Computed values

Si adatom on the Si termination of C11b-MoSi$_{2}$(112), lowest-energy surface reconstruction found within the (1×1) cell / PBEsol + transition-state theory with r2SCAN vibrations (remark: the same calculation in r2SCAN missed its lab check on pure metals' adatoms; a lower path may exist; may depend on the cell's size; this form of the face wouldn't be stable in equilibrium) / log₁₀(D$_{∥}$ / cm² s⁻¹) of the defect at 300 °C, parallel to [11-1]: -9.8